DFT results

Task: estimate the MVS result for a (001) film of CoCr2Te4 (about 12 Å thick (on the ordered crystal's own axes), with Se for the outermost Te).
Answer: average DOS within approximately ±0.2 eV of the Fermi level 0.415 states/eV per atom, spin polarization ratio near the Fermi energy 76.12 % and largest atomic spin magnetic moment 3.539 μ_B

Task: estimate the r2SCAN+SOC result for SnCu2Zr (10-10) (P63/mmc) (11.1 Å slab).
Answer: average DOS within approximately ±0.2 eV of the Fermi level 0.349 states/eV per atom

Task: estimate the r2SCAN meta-GGA result for Pt2CoRh (11-20) (R-3m) (4.0 Å slab).
Answer: average DOS within approximately ±0.2 eV of the Fermi level 0.987 states/eV per atom, spin polarization ratio near the Fermi energy -61.06 % and largest atomic spin magnetic moment 2.267 μ_B

Task: estimate the r2SCAN+SOC result for the (010) surface of Y6RuRh5 (Cmmm) (7.2 Å film).
Answer: average DOS within approximately ±0.2 eV of the Fermi level 0.630 states/eV per atom

Task: estimate the HSE06 hybrid DFT result for Pd3Pt2Y (0001) (R-3m) (7.0 Å slab) (remark: doubtful).
Answer: average DOS within approximately ±0.2 eV of the Fermi level 0.456 states/eV per atom

Task: estimate the r2SCAN meta-GGA result for Al3AuY3Ge2 (10-10) (P-62m) (6.0 Å slab).
Answer: average DOS within approximately ±0.2 eV of the Fermi level 0.210 states/eV per atom

Q: What does DFT-LDA give for In2Rh3Mg (010) (Cmmm) (6.7 Å slab)?
A: The average DOS within approximately ±0.2 eV of the Fermi level is 0.610 states/eV per atom.

Q: What does HSE06 hybrid DFT give for the (010) surface of In2AlN2P (Imm2) (5.0 Å film)?
A: The average DOS within approximately ±0.2 eV of the Fermi level is 0.134 states/eV per atom.

Task: estimate the DFT (PBEsol) result for In3Sc2 (100) (P4/m) (3.5 Å slab) (remark: doubtful).
Answer: average DOS within approximately ±0.2 eV of the Fermi level 1.135 states/eV per atom

Q: What does DFT (PBEsol) give for YAg2Al (Fm-3m)?
A: The average DOS within approximately ±0.2 eV of the Fermi level is 0.363 states/eV per atom and the mean Fermi speed is 6.739 10⁵ m/s.

Task: estimate the DFT (PBEsol) result for Ag2Zr (100) (I4/mmm) (7.0 Å slab).
Answer: average DOS within approximately ±0.2 eV of the Fermi level 1.060 states/eV per atom

Q: What does r2SCAN+SOC give for V4N2PAs (11-20) (P-6m2) (7.5 Å slab)?
A: The average DOS within approximately ±0.2 eV of the Fermi level is 0.648 states/eV per atom.

Task: estimate the DFT (PBEsol) result for Au4ScCa (P4/mmm).
Answer: average DOS within approximately ±0.2 eV of the Fermi level 0.459 states/eV per atom

Task: estimate the MS-B86bl result for the (100) surface of MgPtGa3 (I4mm) (7.6 Å film) (remark: doubtful).
Answer: average DOS within approximately ±0.2 eV of the Fermi level 0.362 states/eV per atom

Q: What does DFT (PBEsol) give for the (11-20) surface of Zr2AlC (R-3m) (4.9 Å film)?
A: The average DOS within approximately ±0.2 eV of the Fermi level is 0.786 states/eV per atom.

Q: What does HSE06 hybrid DFT give for InAgBa4 (101) (P4/mmm) (7.9 Å slab)?
A: The average DOS within approximately ±0.2 eV of the Fermi level is 0.757 states/eV per atom.